Computed values

monoclinic Li<sub>2</sub>In<sub>2</sub>GeSe<sub>6</sub> (space group Cc), gap: G0W0, wavelength: 589, thickness: 500; r2SCAN+rVV10 with independent particles and G0W0's gap, at 589 nm; refractive index at 589 nm (for photon energies below the direct gap) 2.49; birefringence at 589 nm (if below the direct band gap) 0.067
triclinic CsPbBiF<sub>6</sub> (space group P-1), gap: HSE06, wavelength: 589, thickness: 500; r2SCAN with independent particles and HSE06's gap, at 589 nm; refractive index at 589 nm (for photon energies below the direct gap) 1.71; birefringence at 589 nm (if below the direct band gap) 0.010
triclinic Bi<sub>2</sub>OCl<sub>2</sub>F<sub>2</sub> (space group P-1), gap: HSE06, wavelength: 589, thickness: 500; r2SCAN+rVV10 with independent particles and HSE06's gap, at 589 nm; refractive index at 589 nm (for photon energies below the direct gap) 2.14; birefringence at 589 nm (if below the direct band gap) 0.162
monoclinic LuMoO<sub>4</sub>(OH) (space group P2<sub>1</sub>/c), gap: HSE06, wavelength: 589, thickness: 500; r2SCAN with independent particles and HSE06's gap, at 589 nm; refractive index at 589 nm (for photon energies below the direct gap) 2.09; birefringence at 589 nm (if below the direct band gap) 0.066
monoclinic LiBaAsP<sub>6</sub> (space group P2<sub>1</sub>/m), gap: HSE06, wavelength: 589, thickness: 500; r2SCAN with independent particles and HSE06's gap, at 589 nm; refractive index at 589 nm (for photon energies below the direct gap) 3.13; birefringence at 589 nm (if below the direct band gap) 0.171
LuCuS2 (space group Pnma), gap: HSE06, wavelength: 589, thickness: 500; r2SCAN+rVV10 with independent particles and HSE06's gap, at 589 nm; refractive index at 589 nm (for photon energies below the direct gap) 2.81; birefringence at 589 nm (if below the direct band gap) 0.169
trigonal BaB<sub>2</sub>O<sub>3</sub>F<sub>2</sub> (space group P31m), gap: HSE06, wavelength: 589, thickness: 500; r2SCAN with independent particles and HSE06's gap, at 589 nm; refractive index at 589 nm (for photon energies below the direct gap) 1.64; birefringence at 589 nm (if below the direct band gap) 0.010
orthorhombic InSn<sub>2</sub>I<sub>4</sub>Cl (space group Fmm2), gap: HSE06, wavelength: 589, thickness: 500; r2SCAN+rVV10 with independent particles and HSE06's gap, at 589 nm; refractive index at 589 nm (for photon energies below the direct gap) 3.03; birefringence at 589 nm (if below the direct band gap) 0.316
CaLu2O4 (space group Fd-3m), gap: HSE06, wavelength: 589, thickness: 500; r2SCAN with independent particles and HSE06's gap, at 589 nm; refractive index at 589 nm (for photon energies below the direct gap) 1.89; birefringence at 589 nm (if below the direct band gap) 0.000
monoclinic FeO (space group C2/c), gap: HSE06, wavelength: 589, thickness: 500; r2SCAN+U with independent particles and HSE06's gap, at 589 nm; refractive index at 589 nm (for photon energies below the direct gap) 2.26; birefringence at 589 nm (if below the direct band gap) 0.071
vacancy-ordered double perovskite Rb<sub>2</sub>SnCl<sub>6</sub>, gap: HSE06, wavelength: 589, thickness: 500; r2SCAN with independent particles and HSE06's gap, at 589 nm; refractive index at 589 nm (for photon energies below the direct gap) 1.74; birefringence at 589 nm (if below the direct band gap) 0.000
rhombohedral MnTi(BO<sub>3</sub>)<sub>2</sub> (space group R-3), gap: HSE06, wavelength: 589, thickness: 500; r2SCAN+U with independent particles and HSE06's gap, at 589 nm; refractive index at 589 nm (for photon energies below the direct gap) 2.10; birefringence at 589 nm (if below the direct band gap) 0.067
trigonal Na<sub>2</sub>SrSe<sub>2</sub> (space group P-3m1), gap: G0W0, wavelength: 589, thickness: 500; r2SCAN+rVV10 with independent particles and G0W0's gap, at 589 nm; refractive index at 589 nm (for photon energies below the direct gap) 2.01; birefringence at 589 nm (if below the direct band gap) 0.005
triclinic BeGaAsTe (space group P1), gap: HSE06, wavelength: 589, thickness: 500; r2SCAN with independent particles and HSE06's gap, at 589 nm; refractive index at 589 nm (for photon energies below the direct gap) 3.29; birefringence at 589 nm (if below the direct band gap) 0.066
Na2Li3B5O10 (space group P21/c), gap: HSE06, wavelength: 589, thickness: 500; r2SCAN with independent particles and HSE06's gap, at 589 nm; refractive index at 589 nm (for photon energies below the direct gap) 1.57; birefringence at 589 nm (if below the direct band gap) 0.111
monoclinic MoO<sub>3</sub> (space group Pm), gap: HSE06, wavelength: 589, thickness: 500; r2SCAN+rVV10 with independent particles and HSE06's gap, at 589 nm; refractive index at 589 nm (for photon energies below the direct gap) 2.42; birefringence at 589 nm (if below the direct band gap) 0.118
monoclinic MgIn<sub>2</sub>Se<sub>4</sub> (space group C2/m), gap: G0W0, wavelength: 589, thickness: 500; r2SCAN+rVV10 with independent particles and G0W0's gap, at 589 nm; refractive index at 589 nm (for photon energies below the direct gap) 2.63; birefringence at 589 nm (if below the direct band gap) 0.075
lanthanum chromium oxide LaCrO4 (space group P6222), gap: HSE06, wavelength: 589, thickness: 500; r2SCAN+U with independent particles and HSE06's gap, at 589 nm; refractive index at 589 nm (for photon energies below the direct gap) 2.04; birefringence at 589 nm (if below the direct band gap) 0.197
GaSeBr (space group Pnma), gap: HSE06, wavelength: 589, thickness: 500; r2SCAN+rVV10 with independent particles and HSE06's gap, at 589 nm; refractive index at 589 nm (for photon energies below the direct gap) 2.37; birefringence at 589 nm (if below the direct band gap) 0.064
orthorhombic As<sub>2</sub>O<sub>3</sub> (space group Fdd2), gap: HSE06, wavelength: 589, thickness: 500; r2SCAN+rVV10 with independent particles and HSE06's gap, at 589 nm; refractive index at 589 nm (for photon energies below the direct gap) 1.99; birefringence at 589 nm (if below the direct band gap) 0.096
orthorhombic NaLiSi<sub>3</sub>O<sub>7</sub> (space group C222<sub>1</sub>), gap: HSE06, wavelength: 589, thickness: 500; r2SCAN with independent particles and HSE06's gap, at 589 nm; refractive index at 589 nm (for photon energies below the direct gap) 1.53; birefringence at 589 nm (if below the direct band gap) 0.003
monoclinic Ca<sub>3</sub>P<sub>3</sub>N<sub>7</sub> (space group P2/c), gap: G0W0, wavelength: 589, thickness: 500; r2SCAN with independent particles and G0W0's gap, at 589 nm; refractive index at 589 nm (for photon energies below the direct gap) 2.02; birefringence at 589 nm (if below the direct band gap) 0.051
monoclinic MnFeO<sub>2</sub> (space group C2/m), gap: HSE06, wavelength: 589, thickness: 500; r2SCAN+U with independent particles and HSE06's gap, at 589 nm; refractive index at 589 nm (for photon energies below the direct gap) 2.24; birefringence at 589 nm (if below the direct band gap) 0.030
KCr2F6 (space group P-1), gap: HSE06, wavelength: 589, thickness: 500; r2SCAN+U with independent particles and HSE06's gap, at 589 nm; refractive index at 589 nm (for photon energies below the direct gap) 1.51; birefringence at 589 nm (if below the direct band gap) 0.044